{"compound": "otherwise H-covered Si(001)-2×1, with its top layer of Ge", "system": "band of the rock of BH2 bonded to two Ge (mixed with the twist of BH2 bonded to two Ge; one mode per cell) at the reacting site after the step B2H6(g) → BH3* + BH3(g) (at the two atoms of one dimer (bare Ge and bare Ge)), slab model with a cell area of 2.4 nm²", "method": "r2SCAN+rVV10", "remark": "the product may have lower forms", "assigned motion's contribution to the vibrational band [%]": 69}
{"compound": "OH-terminated amorphous SiO2 (4.1 OH nm⁻²)", "system": "band of the wag of CH2 bonded to two C (one mode per cell) at the reacting site after the step O-H* + Si(nPr)(OMe)3 → O-Si(nPr)(OMe)2* + MeOH, slab model with a cell area of 1.5 nm²", "method": "r2SCAN+rVV10", "remark": "one small patch, and a learned potential made the glass; the product may have lower forms", "assigned motion's contribution to the vibrational band [%]": 63}